Calculations on Cl2Sb5Se18Y25 in P1 (long dopant–dopant distance) with DFT-LDA (remark: doubtful: it includes the strain energy of another functional's geometry) yield a pairwise interaction energy ΔE_int (positive = repulsive) of -0.210 eV.